Task: estimate the PET-OMAD-S (machine-learned potential) result for trigonal GaAl₂As₃ [P3m1].
Answer: formation energy -0.39 eV per atom

Q: What does PET-OMat-S (machine-learned potential) give for tetragonal Ti₂TaRu₃ [P4/mmm]?
A: The formation energy is -0.61 eV per atom.

Q: What does SevenNet-0 (machine-learned potential) give for tetragonal TiAgAl₂ [I4̄m2]?
A: The formation energy is -0.24 eV per atom.

Task: estimate the SevenNet-0 (machine-learned potential) result for cubic MoAl₃ [Pm3̄m].
Answer: formation energy -0.32 eV per atom